F/a-HfO₂ at 6.7 F atoms nm⁻², surface Hf atom (bonded to 4 O and 2 F, and to O of the adsorbate; 3.3 Å below the adsorbate-free surface's top heavy atom) beside intact adsorbed hexafluoroacetylacetone (enol), coverage 0.84 per nm² / r2SCAN+rVV10 (remark: one small patch, and a learned potential made the glass; the surface is metastable, as it has a lower form; a bond of the surface opens) / smallest bonded Hf–O distance: 1.99 Å / length of the longest hafnium–oxygen bond: 2.15 Å / smallest bonded Hf–F distance: 2.10 Å / length of the longest hafnium–fluorine bond: 2.15 Å / surface–adsorbate Hf–O bond length: 2.67 Å
amorphous SiO₂ film on amorphous InGaZnO₄, O atom (bonded to 1 H at 1.01 Å, 2 In at 2.12 to 2.19 Å and 1 W at 2.37 Å; bonded to the added H and W; 6.0 Å into the amorphous InGaZnO4 from the other interface) at W on Ga's site with added H (charge +3; spin moment 1 μB; 6.8 Å into the amorphous InGaZnO4 from the interface) in a stack / PBEsol ΔSCF on HSE06 geometries (remark: atoms' shifts narrowly missed their lab check; one small model of the interface; the mean of any spin-split line; includes a wider rearrangement of the stack; an unsure alignment) / EB − ⟨EB⟩ for O 1s (average taken inside the amorphous InGaZnO₄ without the defect): 1.68 eV
β-Si₃N₄, oxygen-hydrogen pair (O_N–Hᵢ), on the N site with 3 Si neighbours at a mean 1.74 Å, net spin 1 μB at charge -1 and 0 μB at charge -2, in a metastable form at charge -1 / HISS + one-dimensional multiphonon theory with HSE06 coupling (remark: one charge is never the lowest (negative U); it has rearranged away from the named sites; the pair isn't bound at some charges; one vibration describes it poorly; such values missed their lab check badly, and real capture can be far faster) / direct nonradiative multiphonon electron capture cross section at T = 300 K, initial charge state -1: 2.1e-16 cm²
Σ9 (114) twin boundary in B20 CoSi / r²SCAN (remark: r2SCAN probably overstates its magnetism) / radius of the largest sphere that contains no nucleus: 2.06 Å